Computed values

compound; symmetry; theory; magnetic moment [μB per atom]
Ca2SbH; Cmcm; r2SCAN; 0.00